Simulation summary

RuTi (Pm$\bar{3}$m, #221), migration of the F interstitial, HF and H$_2$ partial pressures of 1 bar each, dilute-solution approximation, compound formation neglected
functional: PBEsol + harmonic transition-state theory on rescaled r²SCAN geometries and vibrations
remark: not checked against measurements
log₁₀[Φ/(atoms m⁻¹ s⁻¹)] at 100 °C: -40.2
log₁₀[Φ/(atoms m⁻¹ s⁻¹)] at 400 °C: -14.5
log₁₀[Φ/(atoms m⁻¹ s⁻¹)] at 800 °C: -2.5

Ni (nickel) (Fm$\bar{3}$m, #225), migration of the I interstitial, ferromagnetic, at rest I takes a site of Ni and pushes that atom out, under 1 bar of I2, as if the solution stayed dilute and no compound formed
functional: PBEsol + harmonic transition-state theory on rescaled RPBE geometries and vibrations
remark: not checked against measurements; the lowest interstitial has a host atom off its site, which may take a high barrier to reach; in the undisturbed crystal it would dissolve less, bind to vacancies more strongly and perhaps move faster; the small cell strains the interstitial, raising its energy; the small cell strains the saddle, raising its energy
log₁₀[Φ/(atoms m⁻¹ s⁻¹)] at 100 °C: -83.8
log₁₀[Φ/(atoms m⁻¹ s⁻¹)] at 400 °C: -38.5
log₁₀[Φ/(atoms m⁻¹ s⁻¹)] at 800 °C: -17.4

ZrSi$_2$ (zirconium disilicide) (Cmcm, #63), migration of the B interstitial, kick-out configuration with B in place of Si at the energy minimum, transport along the fastest axis [100], B$_2$H$_6$/H$_2$ atmosphere with 1 bar of each gas, hypothetical dilute solution with no compound forming
functional: PBEsol + harmonic transition-state theory on rescaled r²SCAN geometries and vibrations
remark: not checked against measurements; one saddle of the network is mostly a move of host atoms, with an assumed prefactor; an unconverged hop may be higher
log₁₀[Φ/(atoms m⁻¹ s⁻¹)] at 100 °C: -16.6
log₁₀[Φ/(atoms m⁻¹ s⁻¹)] at 400 °C: 3.0
log₁₀[Φ/(atoms m⁻¹ s⁻¹)] at 800 °C: 12.3

Ta$_2$C (tantalum hemicarbide) (P$\bar{3}$m1, #164), migration of the O interstitial, in the (001) plane, along the fastest direction, H$_2$O and H$_2$ at 1 bar each, hypothetical dilute solid solution with no compound phases
functional: PBEsol + harmonic transition-state theory on rescaled r²SCAN geometries and vibrations
remark: not checked against measurements; one saddle of the network is mostly a move of host atoms, with an assumed prefactor
log₁₀[Φ/(atoms m⁻¹ s⁻¹)] at 100 °C: -3.9
log₁₀[Φ/(atoms m⁻¹ s⁻¹)] at 400 °C: 6.8
log₁₀[Φ/(atoms m⁻¹ s⁻¹)] at 800 °C: 11.9

RhSi (rhodium silicide) (Pnma, #62), migration of the Cl interstitial, Cl on the Si site with that atom kicked out in the ground state, along the fastest diffusion direction, [010], at 1 bar Cl$_2$, assuming a dilute solution and no compound formation
functional: RPBE + harmonic transition-state theory on rescaled r²SCAN geometries and vibrations
remark: not checked against measurements; the small cell strains the saddle, raising its energy; one hop wasn't confirmed by a DFT saddle, so a barrier may be higher
log₁₀[Φ/(atoms m⁻¹ s⁻¹)] at 100 °C: -66.0
log₁₀[Φ/(atoms m⁻¹ s⁻¹)] at 400 °C: -28.7
log₁₀[Φ/(atoms m⁻¹ s⁻¹)] at 800 °C: -11.4

MoN (molybdenum mononitride) (Pnma, #62), migration of the B interstitial, kick-out configuration with B in place of N at the energy minimum, transport along the fastest axis [001], B$_2$H$_6$/H$_2$ atmosphere with 1 bar of each gas, hypothetical dilute solution with no compound forming
functional: r²SCAN + harmonic transition-state theory
remark: not checked against measurements; the defect's cell may have distorted, which slightly raises its energy
log₁₀[Φ/(atoms m⁻¹ s⁻¹)] at 100 °C: -33.5
log₁₀[Φ/(atoms m⁻¹ s⁻¹)] at 400 °C: -6.1
log₁₀[Φ/(atoms m⁻¹ s⁻¹)] at 800 °C: 6.7

Ru$_2$Al$_3$ (I4/mmm, #139), migration of the C interstitial, fastest direction: [001], at 1 bar CH$_4$ and 1 bar H$_2$, dilute limit, compound formation neglected
functional: r²SCAN+rVV10 + harmonic transition-state theory on rescaled r²SCAN geometries and vibrations
remark: not checked against measurements
log₁₀[Φ/(atoms m⁻¹ s⁻¹)] at 100 °C: -33.5
log₁₀[Φ/(atoms m⁻¹ s⁻¹)] at 400 °C: -6.0
log₁₀[Φ/(atoms m⁻¹ s⁻¹)] at 800 °C: 6.9

IrSi (iridium monosilicide) (Pnma, #62), migration of the F interstitial, F on the Si site with that atom kicked out in the ground state, along the fastest diffusion direction, [010], at 1 bar F$_2$, assuming a dilute solution and no compound formation
functional: RPBE + harmonic transition-state theory on rescaled r²SCAN geometries and vibrations
remark: not checked against measurements; the barrier along one axis is at rougher settings; one hop wasn't confirmed by a DFT saddle, so a barrier may be higher
log₁₀[Φ/(atoms m⁻¹ s⁻¹)] at 100 °C: -2.1
log₁₀[Φ/(atoms m⁻¹ s⁻¹)] at 400 °C: 6.5
log₁₀[Φ/(atoms m⁻¹ s⁻¹)] at 800 °C: 10.6